Mg3GeC2N6 [C2/m]
functional: hybrid DFT (HSE06)
remark: doubtful: the cell and its end members may not have kept one structure
MgCN2–MgGeN2 mixing energy (R-3m endmembers as reference): 208.7 meV per atom